First-principles data

Formula; Functional; Remark; Shortest interatomic distance to Ta at the equilibrium adsorption site (lowest in energy) [Å]; Adatom z coordinate at its ground-state site, with the clean surface's topmost atom at z = 0 [Å]; Bader charge at the preferred adsorption site [e]; Hirshfeld spin moment (absolute value) of the adsorbed atom at its global-minimum adsorption site [μ_B]
a single Co adatom on Ta(110) under 1.5% of biaxial compression; r2SCAN+rVV10; functionals disagree on its spin; 2.45; 1.73; -0.55; 1.70